Computed values

compound, symmetry, case, functional, remark, ΔE_sub [eV]
hexagonal Ag2O, P-3m1, "Pb substituting for Ag, 1 in 18", r2SCAN+D3(BJ), doubtful: it includes the strain energy of another functional's geometry, -2.25
molybdenum(IV) sulfide, -, "substitutional In on the Mo site in a sheet, 1 out of 12", PET-OMat-S (machine-learned potential), -, 4.41
TaSnS2Se2, No. 6, "substitutional As on the S site (next to 2 Sn and 1 Ta), 1 out of 8", PBE+D3(BJ), -, 1.48
CoNi3Si8, Pm-3m, "Ag substituting for Ni, 1 in 6", MACE-MPA-0 (machine-learned potential), -, 3.53
TiSTe, -, "substitutional P on the S site in a sheet, at an equibiaxial in-plane strain of +3%, 1 of every 12 replaced", GGA-PBE, doubtful: it includes the strain energy of another functional's geometry, 1.58
Al2CS, No. 160, "substitutional N on the C site, biaxially strained by -2% in the ordered crystal's own (0001) plane, 1 out of 7", r2SCAN meta-GGA, doubtful: it includes the strain energy of another functional's geometry, -1.74
Pt3TeSe5, No. 156, "substitutional Bi on the Pt site (site 2 of 3), 1 out of 12", PET-MAD-S 1.6 (machine-learned potential), doubtful: it includes the strain energy of another functional's geometry, 1.11
SrB4S7, Pmn21, "La substituting for Sr, 1 in 4", GGA-PBEsol, -, 0.75